{"formula": "C1 Hf1 N6 Zr6", "sg": "Cm", "case": "(100) biaxial strain, ε = -1.5%", "xc": "DFT (LDA)", "maximum distance from Hf to its first-shell neighbors [Å]": 2.248, "lattice strain perpendicular to the (100) planes [%]": 0.870}
{"formula": "ordered Hf0.2Zr0.4Ti0.4N", "sg": "Immm", "case": "(001) biaxial strain, ε = -1%", "xc": "DFT-PBEsol", "maximum distance from Hf to its first-shell neighbors [Å]": 2.190, "lattice strain perpendicular to the (001) planes [%]": 0.671}
{"formula": "Hf5Zr2N7", "sg": "C2/m", "case": "at 9 GPa", "xc": "DFT-PBE", "maximum distance from Hf to its first-shell neighbors [Å]": 2.261, "volumetric change [%]": -3.146}
{"formula": "Hf8C3N3", "sg": "C2/m", "case": "-1% biaxial strain in the (001) plane", "xc": "DFT (r2SCAN)", "maximum distance from Hf to its first-shell neighbors [Å]": 2.335, "lattice strain perpendicular to the (001) planes [%]": 0.901}
{"formula": "ordered Hf0.5Ti0.5NiSn", "sg": "Pmn21", "case": "(100) biaxial strain, ε = +4.5%", "xc": "DFT-PBE", "maximum distance from Hf to its first-shell neighbors [Å]": 2.758, "lattice strain perpendicular to the (100) planes [%]": -3.173}
{"formula": "Hf5 N6 Sn1", "sg": "C2/m", "case": "(010) biaxial strain, ε = +2.4%", "xc": "DFT-PBEsol", "maximum distance from Hf to its first-shell neighbors [Å]": 2.365, "lattice strain perpendicular to the (010) planes [%]": -1.627}
{"formula": "HfZr2NbO8", "sg": "Pmm2", "case": "+1% biaxial strain in the (001) plane", "xc": "DFT-PBEsol", "maximum distance from Hf to its first-shell neighbors [Å]": 2.073, "lattice strain perpendicular to the (001) planes [%]": -0.436}
{"formula": "Al2 Ca1 Hf1 O6", "sg": "Imm2", "case": "3 GPa", "xc": "DFT-PBEsol", "maximum distance from Hf to its first-shell neighbors [Å]": 2.107, "volumetric change [%]": -1.579}